Relaxed structures from a DFT study of interstitial C at the Lomer edge dislocation in Ge (Fd-3m)

They can include metastable forms and reference structures, such as a clean host or a free molecule. Learned potentials proposed many of the starting structures, and made any amorphous part.

The defect in the dipole's cell (CGe560, charge -2, net moment 1.8 μB), relaxed in r2SCAN:
561
Lattice="19.962 -20.1924 -2.0262 19.9653 20.1924 1.9898 0 0 16.0607" pbc="T T T"
Ge 34.74 -4.808 -0.098
Ge 20.074 -18.011 -0.011
Ge 22.171 -16.573 -0.017
Ge 18.207 -16.511 -0.005
Ge 20.494 -12.254 -0.013
Ge 24.499 -12.266 -0.02
Ge 16.582 -12.207 -0.013
Ge 12.651 -12.091 -0.013
Ge 14.653 -10.764 -0.013
Ge 18.553 -10.788 -0.014
Ge 22.5 -10.811 -0.017
Ge 26.56 -10.844 -0.021
Ge 8.641 -6.769 -0.008
Ge 12.635 -6.768 -0.011
Ge 16.508 -6.605 -0.013
Ge 20.376 -6.492 -0.016
Ge 24.389 -6.464 -0.015
Ge 28.476 -6.358 0.003
Ge 32.614 -6.257 -0.044
Ge 10.638 -5.469 -0.01
Ge 6.778 -5.259 -0.008
Ge 14.498 -5.258 -0.012
Ge 18.343 -5.053 -0.016
Ge 22.309 -5.031 -0.019
Ge 26.342 -4.968 -0.019
Ge 30.483 -4.844 -0.012
Ge 9.405 -1.302 -0.009
Ge 11.896 -1.301 -0.011
Ge 5.656 -0.81 -0.004
Ge 15.651 -0.81 -0.014
Ge 1.643 -0.726 -0.001
Ge 19.669 -0.738 -0.017
Ge 23.697 -0.69 -0.018
Ge 27.794 -0.585 -0.045
Ge 37.571 -0.641 -0.036
Ge 33.009 -1.94 1.829
Ge 30.59 -3.228 1.935
Ge 32.416 2.524 1.932
Ge 16.764 13.841 1.949
Ge 19.693 -19.428 1.988
Ge 18.371 -15.108 2.001
Ge 22.342 -15.143 1.991
Ge 20.404 -13.679 1.995
Ge 24.43 -13.729 1.988
Ge 16.514 -13.58 1.994
Ge 10.638 -9.429 1.998
Ge 14.652 -9.425 1.996
Ge 18.55 -9.394 1.994
Ge 22.49 -9.365 1.992
Ge 26.544 -9.36 1.998
Ge 30.594 -9.311 1.977
Ge 8.626 -8.102 2
Ge 12.648 -8.1 1.996
Ge 16.576 -7.977 1.995
Ge 20.479 -7.917 1.992
Ge 24.486 -7.921 1.993
Ge 28.539 -7.848 2.001
Ge 10.646 -4.165 1.997
Ge 6.873 -3.896 2
Ge 14.422 -3.894 1.996
Ge 18.17 -3.634 1.991
Ge 22.141 -3.598 1.987
Ge 26.242 -3.497 1.982
Ge 34.956 -3.467 1.974
Ge 8.874 -2.59 1.998
Ge 12.419 -2.591 1.997
Ge 5.198 -2.208 2.002
Ge 16.1 -2.208 1.993
Ge 20.044 -2.143 1.99
Ge 24.053 -2.106 1.988
Ge 37.16 -2.075 1.959
Ge 28.216 -1.973 1.973
Ge 8.287 1.985 2.002
Ge 13.018 1.986 1.995
Ge 4.124 2.129 2.007
Ge 17.175 2.128 1.99
Ge 21.187 2.166 1.987
Ge 25.142 2.22 1.98
Ge 36.113 2.274 1.991
Ge 28.845 2.559 1.954
Ge 10.652 3.258 2
Ge 6.317 3.51 2.003
Ge 14.984 3.518 1.994
Ge 19.088 3.622 1.99
Ge 23.07 3.649 1.986
Ge 26.844 3.883 1.973
Ge 34.38 3.901 1.978
Ge 30.639 4.115 1.951
Ge 8.619 7.842 2.001
Ge 12.664 7.853 1.996
Ge 16.737 7.949 1.991
Ge 20.748 7.943 1.986
Ge 24.663 7.979 1.981
Ge 28.595 8.095 1.981
Ge 10.638 9.358 1.998
Ge 14.671 9.379 1.992
Ge 18.738 9.402 1.987
Ge 22.69 9.406 1.983
Ge 26.59 9.422 1.983
Ge 30.603 9.427 1.979
Ge 24.731 13.589 1.985
Ge 20.844 13.722 1.986
Ge 22.895 15.145 1.985
Ge 18.907 15.194 1.979
Ge 33.39 -0.55 3.919
Ge 20.054 -18.022 3.996
Ge 22.157 -16.581 3.993
Ge 18.174 -16.539 3.996
Ge 20.493 -12.253 3.999
Ge 24.497 -12.269 3.999
Ge 16.58 -12.208 4.001
Ge 12.645 -12.098 4.003
Ge 26.559 -10.85 4
Ge 14.649 -10.77 4.002
Ge 18.552 -10.788 4
Ge 22.5 -10.812 3.998
Ge 8.646 -6.769 4.007
Ge 12.639 -6.766 4.003
Ge 16.516 -6.602 4.001
Ge 20.391 -6.488 3.997
Ge 24.42 -6.449 3.993
Ge 28.548 -6.298 3.985
Ge 32.649 -6.279 3.981
Ge 10.642 -5.468 4.005
Ge 6.782 -5.259 4.007
Ge 14.504 -5.258 4.003
Ge 18.354 -5.052 3.999
Ge 22.331 -5.029 3.995
Ge 26.389 -4.952 3.991
Ge 34.811 -4.928 3.981
Ge 30.601 -4.748 3.967
Ge 9.402 -1.302 4.005
Ge 11.895 -1.299 4.004
Ge 5.644 -0.811 4.01
Ge 15.656 -0.811 4
Ge 1.614 -0.731 4.012
Ge 19.678 -0.739 3.998
Ge 23.709 -0.69 3.995
Ge 37.5 -0.671 3.976
Ge 27.817 -0.559 3.985
Ge 7.873 0.568 4.009
Ge 13.429 0.57 4.003
Ge 3.77 0.708 4.013
Ge 17.528 0.713 3.997
Ge 21.558 0.761 3.995
Ge 25.588 0.826 3.991
Ge 35.624 0.844 3.969
Ge 29.362 1.301 3.983
Ge 31.858 1.311 3.977
Ge 10.649 4.795 4.006
Ge 6.445 4.972 4.011
Ge 14.848 4.98 4
Ge 18.903 5.055 3.996
Ge 22.883 5.069 3.992
Ge 26.747 5.251 3.982
Ge 34.468 5.266 3.982
Ge 30.62 5.435 3.962
Ge 8.599 6.326 4.009
Ge 12.695 6.335 4.003
Ge 16.816 6.481 3.999
Ge 20.846 6.513 3.993
Ge 24.735 6.604 3.988
Ge 28.622 6.746 3.979
Ge 32.598 6.766 3.981
Ge 22.686 10.804 3.991
Ge 26.591 10.761 3.994
Ge 14.666 10.89 3.996
Ge 18.722 10.873 3.982
Ge 24.666 12.214 3.992
Ge 16.717 12.346 3.969
Ge 20.756 12.291 3.991
Ge 12.655 12.408 3.992
Ge 19.105 16.619 3.993
Ge 23.089 16.563 3.994
Ge 21.217 18.055 3.992
Ge 19.693 -19.428 6.003
Ge 18.368 -15.11 5.995
Ge 22.338 -15.148 5.999
Ge 20.401 -13.683 5.997
Ge 24.424 -13.738 5.997
Ge 16.513 -13.58 6.007
Ge 10.64 -9.429 6.012
Ge 14.655 -9.424 6.007
Ge 18.555 -9.392 6.006
Ge 22.5 -9.359 6.001
Ge 26.568 -9.336 5.998
Ge 30.603 -9.311 5.994
Ge 8.628 -8.102 6.014
Ge 12.651 -8.1 6.01
Ge 16.58 -7.976 6.007
Ge 20.485 -7.915 6.005
Ge 24.499 -7.912 6
Ge 28.577 -7.808 5.997
Ge 10.646 -4.165 6.013
Ge 6.872 -3.896 6.014
Ge 14.424 -3.893 6.01
Ge 18.174 -3.634 6.006
Ge 22.149 -3.597 6.003
Ge 26.256 -3.493 5.999
Ge 34.947 -3.472 5.99
Ge 30.601 -3.232 5.994
Ge 8.874 -2.59 6.013
Ge 12.419 -2.591 6.012
Ge 5.195 -2.209 6.018
Ge 16.103 -2.208 6.008
Ge 20.049 -2.144 6.005
Ge 24.061 -2.105 6.003
Ge 37.149 -2.088 5.986
Ge 28.227 -1.968 5.998
Ge 32.98 -1.949 5.991
Ge 8.284 1.984 6.016
Ge 13.019 1.986 6.01
Ge 4.114 2.126 6.02
Ge 17.177 2.129 6.004
Ge 21.188 2.167 6.003
Ge 25.138 2.223 6
Ge 36.062 2.23 5.988
Ge 28.835 2.589 5.995
Ge 32.383 2.586 5.993
Ge 10.652 3.258 6.013
Ge 6.312 3.508 6.017
Ge 14.985 3.519 6.009
Ge 19.088 3.623 6.005
Ge 23.066 3.654 6.003
Ge 26.83 3.895 5.997
Ge 34.378 3.908 5.992
Ge 30.609 4.163 5.994
Ge 8.622 7.843 6.016
Ge 12.667 7.854 6.01
Ge 20.745 7.948 5.996
Ge 16.739 7.95 6.005
Ge 24.664 7.976 5.998
Ge 28.605 8.074 5.996
Ge 10.643 9.361 6.012
Ge 14.675 9.381 6.005
Ge 18.735 9.409 5.994
Ge 22.691 9.406 5.998
Ge 26.6 9.409 5.997
Ge 30.602 9.424 5.994
Ge 24.736 13.589 5.998
Ge 20.856 13.717 6.002
Ge 16.819 13.771 6.006
Ge 22.9 15.144 6
Ge 18.918 15.182 6.001
Ge 20.072 -18.013 8.004
Ge 22.17 -16.576 8.006
Ge 18.206 -16.513 8
Ge 20.492 -12.256 8.004
Ge 24.497 -12.271 7.999
Ge 16.581 -12.208 8.014
Ge 12.651 -12.091 8.018
Ge 26.558 -10.852 7.994
Ge 14.653 -10.765 8.015
Ge 18.553 -10.789 8.012
Ge 22.499 -10.814 8.003
Ge 8.645 -6.769 8.021
Ge 12.64 -6.767 8.017
Ge 16.515 -6.603 8.015
Ge 20.391 -6.489 8.011
Ge 24.419 -6.451 8.007
Ge 28.548 -6.297 8.008
Ge 32.649 -6.279 8.003
Ge 10.642 -5.469 8.02
Ge 6.782 -5.259 8.022
Ge 14.504 -5.258 8.017
Ge 18.354 -5.053 8.014
Ge 22.33 -5.029 8.011
Ge 26.388 -4.953 8.007
Ge 34.811 -4.929 7.998
Ge 30.601 -4.747 8.023
Ge 9.402 -1.301 8.02
Ge 11.895 -1.299 8.02
Ge 5.643 -0.811 8.026
Ge 15.655 -0.811 8.015
Ge 1.614 -0.731 8.028
Ge 19.678 -0.739 8.012
Ge 23.709 -0.69 8.01
Ge 37.5 -0.671 7.996
Ge 27.817 -0.559 8.011
Ge 7.872 0.568 8.024
Ge 13.429 0.57 8.017
Ge 3.77 0.708 8.028
Ge 17.527 0.713 8.012
Ge 21.558 0.761 8.01
Ge 25.588 0.826 8.009
Ge 35.624 0.845 8.008
Ge 29.363 1.301 8.006
Ge 31.858 1.311 8.009
Ge 10.651 4.796 8.02
Ge 6.445 4.971 8.024
Ge 14.849 4.982 8.016
Ge 18.902 5.058 8.012
Ge 22.878 5.075 8.01
Ge 26.745 5.251 8.011
Ge 34.467 5.266 8.002
Ge 30.618 5.435 8.025
Ge 8.601 6.325 8.022
Ge 12.696 6.337 8.018
Ge 16.817 6.485 8.015
Ge 20.839 6.522 8.011
Ge 24.733 6.605 8.009
Ge 28.621 6.746 8.013
Ge 32.596 6.765 8.003
Ge 18.744 10.849 8.013
Ge 22.691 10.802 8.007
Ge 26.594 10.76 8.002
Ge 14.674 10.878 8.017
Ge 24.67 12.212 8.004
Ge 16.746 12.301 8.015
Ge 20.762 12.288 8.01
Ge 12.663 12.397 8.019
Ge 19.102 16.613 8.012
Ge 23.086 16.562 8.009
Ge 21.211 18.053 8.01
Ge 33.391 -0.55 8.062
Ge 19.739 -19.412 10.014
Ge 18.381 -15.097 10.01
Ge 22.346 -15.142 10.014
Ge 20.411 -13.674 10.012
Ge 24.432 -13.729 10.011
Ge 16.517 -13.578 10.022
Ge 10.638 -9.427 10.027
Ge 14.654 -9.423 10.023
Ge 18.55 -9.396 10.02
Ge 22.489 -9.369 10.011
Ge 26.543 -9.362 9.996
Ge 30.593 -9.311 10.011
Ge 8.626 -8.101 10.029
Ge 12.65 -8.1 10.025
Ge 16.577 -7.976 10.022
Ge 20.478 -7.919 10.017
Ge 24.484 -7.924 10.008
Ge 28.537 -7.848 9.991
Ge 10.646 -4.165 10.027
Ge 6.873 -3.896 10.029
Ge 14.422 -3.895 10.025
Ge 18.17 -3.635 10.02
Ge 22.141 -3.598 10.017
Ge 26.242 -3.497 10.015
Ge 34.956 -3.467 10.006
Ge 8.874 -2.59 10.028
Ge 12.419 -2.591 10.026
Ge 5.198 -2.208 10.034
Ge 16.1 -2.208 10.023
Ge 20.044 -2.144 10.02
Ge 24.053 -2.106 10.018
Ge 37.16 -2.075 10.013
Ge 28.216 -1.974 10.023
Ge 8.288 1.985 10.03
Ge 13.018 1.986 10.024
Ge 4.123 2.128 10.034
Ge 17.175 2.129 10.018
Ge 21.187 2.167 10.017
Ge 25.14 2.221 10.018
Ge 36.111 2.273 9.987
Ge 28.844 2.559 10.035
Ge 10.653 3.258 10.027
Ge 6.317 3.509 10.03
Ge 14.985 3.519 10.023
Ge 19.088 3.623 10.02
Ge 23.067 3.652 10.016
Ge 26.843 3.883 10.02
Ge 34.379 3.901 10.006
Ge 30.638 4.116 10.037
Ge 8.622 7.843 10.028
Ge 12.666 7.854 10.027
Ge 20.744 7.948 10.024
Ge 16.738 7.95 10.025
Ge 24.662 7.98 10.016
Ge 28.594 8.095 10.011
Ge 10.643 9.361 10.029
Ge 14.674 9.381 10.029
Ge 18.733 9.41 10.031
Ge 22.689 9.408 10.017
Ge 26.59 9.422 10.013
Ge 30.603 9.426 10.01
Ge 24.737 13.587 10.012
Ge 20.856 13.717 10.019
Ge 16.82 13.771 10.024
Ge 22.901 15.142 10.016
Ge 18.918 15.183 10.023
Ge 30.591 -3.227 10.054
Ge 32.416 2.526 10.054
Ge 33.01 -1.939 10.152
Ge 20.086 -18.007 12.027
Ge 22.18 -16.571 12.024
Ge 18.235 -16.488 12.027
Ge 20.493 -12.256 12.026
Ge 24.499 -12.267 12.021
Ge 16.582 -12.209 12.031
Ge 12.652 -12.09 12.033
Ge 10.639 -10.765 12.035
Ge 14.655 -10.764 12.031
Ge 18.553 -10.789 12.029
Ge 22.499 -10.813 12.023
Ge 26.56 -10.845 12.017
Ge 8.641 -6.768 12.037
Ge 12.635 -6.767 12.033
Ge 16.509 -6.604 12.03
Ge 20.376 -6.493 12.024
Ge 24.389 -6.465 12.014
Ge 28.476 -6.358 11.989
Ge 32.613 -6.257 12.029
Ge 10.638 -5.468 12.035
Ge 6.778 -5.258 12.037
Ge 14.499 -5.258 12.032
Ge 18.343 -5.053 12.029
Ge 22.309 -5.032 12.025
Ge 26.341 -4.968 12.017
Ge 30.483 -4.843 12.002
Ge 9.405 -1.302 12.036
Ge 11.896 -1.301 12.035
Ge 5.656 -0.81 12.041
Ge 15.651 -0.81 12.029
Ge 1.643 -0.727 12.042
Ge 19.669 -0.738 12.026
Ge 23.696 -0.69 12.024
Ge 27.794 -0.585 12.04
Ge 37.571 -0.642 12.009
Ge 7.88 0.569 12.038
Ge 13.427 0.57 12.032
Ge 3.789 0.711 12.043
Ge 17.523 0.713 12.026
Ge 21.551 0.76 12.024
Ge 25.584 0.82 12.024
Ge 35.754 0.929 12.014
Ge 29.391 1.243 12.034
Ge 10.65 4.794 12.035
Ge 6.447 4.972 12.038
Ge 14.848 4.979 12.031
Ge 18.903 5.055 12.028
Ge 22.883 5.069 12.024
Ge 26.748 5.252 12.024
Ge 34.472 5.266 12.013
Ge 30.612 5.46 12.017
Ge 8.6 6.326 12.036
Ge 12.695 6.335 12.034
Ge 16.816 6.481 12.031
Ge 20.846 6.512 12.027
Ge 24.734 6.604 12.024
Ge 28.612 6.76 12.018
Ge 32.603 6.769 12.016
Ge 22.684 10.806 12.025
Ge 26.589 10.765 12.021
Ge 14.665 10.89 12.039
Ge 18.722 10.874 12.045
Ge 24.664 12.217 12.022
Ge 20.755 12.293 12.029
Ge 12.654 12.408 12.046
Ge 19.105 16.619 12.031
Ge 23.089 16.562 12.024
Ge 21.217 18.055 12.027
Ge 34.739 -4.809 12.077
Ge 31.908 1.198 12.086
Ge 16.716 12.346 12.061
Ge 33.639 -0.547 12.234
Ge 19.739 -19.412 14.039
Ge 18.382 -15.097 14.046
Ge 22.347 -15.141 14.035
Ge 20.411 -13.673 14.039
Ge 24.432 -13.728 14.031
Ge 16.517 -13.578 14.04
Ge 10.639 -9.427 14.043
Ge 14.654 -9.423 14.039
Ge 18.551 -9.394 14.037
Ge 22.49 -9.366 14.033
Ge 26.549 -9.35 14.028
Ge 30.59 -9.314 14.024
Ge 8.626 -8.1 14.045
Ge 12.65 -8.099 14.041
Ge 16.578 -7.975 14.039
Ge 20.479 -7.916 14.035
Ge 24.485 -7.917 14.031
Ge 28.545 -7.832 14.026
Ge 10.641 -4.166 14.043
Ge 6.871 -3.896 14.045
Ge 14.414 -3.896 14.041
Ge 18.147 -3.636 14.036
Ge 22.086 -3.604 14.033
Ge 26.097 -3.525 14.029
Ge 30.221 -3.427 14.026
Ge 34.836 -3.136 14.02
Ge 8.872 -2.589 14.043
Ge 12.414 -2.593 14.042
Ge 5.199 -2.207 14.048
Ge 16.087 -2.208 14.038
Ge 20.012 -2.145 14.035
Ge 23.976 -2.113 14.033
Ge 28.041 -2.065 14.029
Ge 37.185 -2.04 14.017
C 33.534 -1.573 14.019
Ge 31.502 -1.349 14.019
Ge 8.292 1.986 14.047
Ge 13.018 1.986 14.04
Ge 17.176 2.128 14.034
Ge 21.189 2.165 14.033
Ge 25.142 2.219 14.03
Ge 36.161 2.308 14.02
Ge 28.858 2.562 14.025
Ge 32.395 2.597 14.024
Ge 10.654 3.259 14.043
Ge 6.322 3.511 14.047
Ge 14.985 3.518 14.039
Ge 19.089 3.621 14.035
Ge 23.07 3.65 14.032
Ge 26.849 3.878 14.027
Ge 34.399 3.906 14.023
Ge 30.613 4.161 14.025
Ge 8.619 7.841 14.044
Ge 12.664 7.852 14.042
Ge 16.737 7.949 14.038
Ge 20.748 7.943 14.033
Ge 24.662 7.981 14.029
Ge 28.597 8.093 14.027
Ge 10.637 9.358 14.043
Ge 14.671 9.379 14.042
Ge 18.738 9.401 14.038
Ge 22.689 9.407 14.031
Ge 26.592 9.421 14.028
Ge 24.73 13.591 14.029
Ge 20.844 13.723 14.037
Ge 22.894 15.146 14.033
Ge 18.906 15.195 14.045
Ge 4.132 2.131 14.051
Ge 16.764 13.842 14.081
Ge 33.64 -0.55 15.808
Ge 13.427 0.57 16.048
Ge 17.523 0.713 16.043
Ge 21.552 0.76 16.042
Ge 25.585 0.819 16.036
Ge 35.754 0.93 16.024
Ge 29.391 1.243 16.015
Ge 31.907 1.195 15.96
Ge 14.847 4.979 16.046
Ge 18.903 5.055 16.042
Ge 22.883 5.069 16.039
Ge 26.748 5.252 16.03
Ge 34.472 5.266 16.032
Ge 30.612 5.46 16.032
Ge 12.694 6.334 16.049
Ge 16.816 6.481 16.045
Ge 20.846 6.512 16.041
Ge 24.735 6.603 16.034
Ge 28.613 6.761 16.036
Ge 32.603 6.769 16.029
Ge 22.686 10.805 16.038
Ge 26.59 10.765 16.036
Ge 14.664 10.887 16.047
Ge 18.733 10.86 16.043
Ge 24.665 12.217 16.036
Ge 16.729 12.32 16.045
Ge 20.757 12.29 16.04
Ge 12.647 12.401 16.049
Ge 19.11 16.636 16.043
Ge 23.09 16.566 16.04
Ge 21.224 18.062 16.041
Ge 7.88 0.569 16.054
Ge 3.789 0.712 16.059
Ge 10.649 4.795 16.052
Ge 6.447 4.973 16.056
Ge 8.599 6.326 16.054
